Simulation summary

compound	space group	functional	result
tetragonal Zr₂Rh₄Pd₂B	I4/mmm	r2SCAN meta-GGA	plasma frequency 3.12 eV; rms Fermi velocity 3.21 ×10⁵ m/s; resistivity times mean free path 19.4 ×10⁻¹⁶ Ω m²; lowest plasma frequency 2.89 eV; highest plasma frequency 3.23 eV; resistivity times mean free path along best axis 17.1 ×10⁻¹⁶ Ω m²
tetragonal Ba₂Zn₄Ga₃Si	P4̄m2	r2SCAN meta-GGA	mean Bader charge (Ba) 1.21 e; mean Bader charge (Zn) -0.18 e; mean Bader charge (Ga) -0.38 e; mean Bader charge (Si) -0.58 e